Simulation summary

formula & symmetry & system & functional & remark & workfunction [eV] & measured \\
\hline
Pd8Al2Sb & C2/m & (100) surface, 19.8 Å film & HSE03 & - & 4.5 & - \\
CaNiPN & - & slab model of the (100) surface, thickness: approx. 7 Å, indexing: ordered cell, substitution: Cd for outermost Ca & HSE06 hybrid DFT & - & 4.3 & - \\
SnTe$_2$ & R-3m & ultrathin sheet, 2 monolayers & HSE06+D3(BJ) & - & 5.1 & - \\
TaPt & Pmma & (110) surface, 9.5 Å film & MS0 & - & 4.5 & - \\
C40 TaSi$_2$(11-20) slab & - & 7.9 Å thick & DFT-LDA & - & 4.3 & TaSi2 (P6222): work function 4.71 eV (298 K) \\
MoIr3Al2 & P4/mmm & (101) surface, 13.8 Å film & r2SCAN meta-GGA & - & 4.2 & - \\
YCuAs2 & I4/mmm & (100) surface, 5.8 Å film & GAM & - & 4.3 & - \\
ZrNbN(100) slab & P4/nmm & 8.2 Å thick & optB86b-vdW & - & 3.5 & - \\
Sr$_2$CaAg$_6$(10-10) slab & P6/mmm & 21.2 Å thick & r2SCAN meta-GGA & - & 3.3 & - \\
MgNiP(100) slab & P4/nmm & 11.3 Å thick & GGA-PBEsol & - & 4.2 & - \\
MgTi$_2$Ir$_2$ & - & slab model of the (101) surface, film thickness ~11 Å, plane indexed on the ordered lattice & optB88-vdW & - & 4.0 & - \\
RhPt2Ge4 & C2/m & (010) surface, 8.4 Å film & WC & - & 4.4 & - \\
Cu$_2$Sb$_2$Se$_5$ & - & neutral vacant Se site (Va$_{Se}$) (next to 2 Cu) in a sheet, 36-atom supercell & vdW-DF & - & 5.4 & - \\
Au2PdSn & I-4m2 & (100) surface, 4.1 Å film & r2SCAN meta-GGA & doubtful & 4.6 & - \\
NbMnCoGa(110) slab & F-43m & 6.2 Å thick & DFT-LDA & - & 4.5 & - \\
ScAl$_2$(10-10) slab & P6$_3$/mmc & 13.8 Å thick & HISS & - & 3.6 & - \\